Calculated properties

According to DFT (r2SCAN), an O atom (neighbours Ga at 1.85 Å (which has 4 O), Zn at 1.90 Å (4 O), Zn at 1.93 Å (3 O); 2.53 Å from the defect) with the most spin in its sphere at an O vacancy holding two H (charge +1; as two H on metals; the missing O was bonded to 1 In and 3 Zn; nearest metals Zn at 1.8 Å, Zn at 2.1 Å, In at 2.1 Å, Zn at 2.6 Å and Zn at 3.5 Å) in a-InGaZnO (In:Ga:Zn = 1:1:2) (remark: a learned potential made the glass; this form is never the stable one in HSE06) has a net s spin on the atom (in its PAW sphere) of 0.004 electrons and a net p spin on the atom (in its PAW sphere) of 0.107 electrons.
At the r²SCAN-D4//ωB97X-D3(BJ) level, the gas-phase dissociative ionization e⁻ + Zn(Me-amd)2 → Zn(Me-amd)⁺ + Me-amd + 2 e⁻ (Me-amd: N,N'-dimethylacetamidinato) (remark: not checked against measurements) shows a thermochemical threshold energy at 0 K of 10.15 eV.
According to LC-ωPBE-D3(BJ)/SMD//B3LYP-D4 with no outer waters, the aqueous conversion of [VF3(H2O)3]⁻ (octahedral, quartet) to [VF3(H2O)2]⁻ (square pyramidal, quartet) (H₂O(l) used to balance the equation) (remark: not checked against measurements) has a standard Gibbs energy change at 25 °C of 11.2 kJ/mol.
At the DFT (r2SCAN) level, wurtzite AlN with 8.33% In on the cation sublattice ((0001) film, 0% epitaxial strain, one Al44In4N48 SQS supercell) (remark: not checked against measurements) shows a longitudinal sound speed along c at open circuit of 10.30 km/s.
According to PBEsol ΔSCF on HSE06 geometries, an N atom (bonded to 3 Si at 1.70 to 1.79 Å; 3.3 Å from the defect's centre; 3.7 Å into the amorphous Si3N4 from the interface) at an N vacancy (charge 0; spin moment 1 μB; 5.8 Å into the amorphous Si3N4 from the interface) in a stack of SiO2 on Si3N4 (remark: atoms' shifts narrowly missed their lab check; one small model of the interface; the mean of any spin-split line; atoms move off their sites) has a core-level N 1s binding-energy shift (relative to the same atom without the defect) of -0.25 eV.
At the r²SCAN+rVV10//rev-vdW-DF2 level, the (012) facet of rhodium silicide Rh2Si (space group Pnma, orthorhombic) (outer planes as cut: Si/Rh/Rh/Rh2 at depths of 0.0/0.2/0.3/0.9 Å, axes: 5.5 × 3.9 × 7.4 Å) (remark: not checked against measurements) shows a surface energy of 2.62 J/m2.
According to HSE06 on r²SCAN geometries, a Zn atom (bonded to 4 O at 1.93 to 2.09 Å) in amorphous oxide of In and Zn in the atomic ratio 1:2 (defect-free, melt-quenched sample 1) (remark: such values missed their lab check; a learned potential made the glass) has a quadrupole coupling C_Q of ⁶⁷Zn of 22.6 MHz.
At the transition-state theory on RPBE//r²SCAN+rVV10 level, the etch step (*Si)GeCl3 → *SiCl + GeCl2(g) (GeCl2 leaving; once the site has reacted with 2 HCl) on Cl/Si0.5Ge0.5(100)-(2×1) at a coverage of one Cl on each dimer atom (starting coordination of the Ge site: 3 Cl at 2.15, 2.16, 2.16 Å + 1 Si at 2.45 Å, scissile bonds 2.16 and 2.45 Å, A_cell = 1.22 nm²) (remark: r2SCAN+rVV10 missed its lab check on barriers; includes the strain of a crowded layer; one random arrangement of the alloy) shows a log10 of the rate constant of crossing the barrier in s⁻¹ (25 °C) of 2.7, a log10 of the rate constant of crossing the barrier in s⁻¹ (250 °C) of 7.1 and a log10 of the rate constant of crossing the barrier in s⁻¹ (600 °C) of 9.4.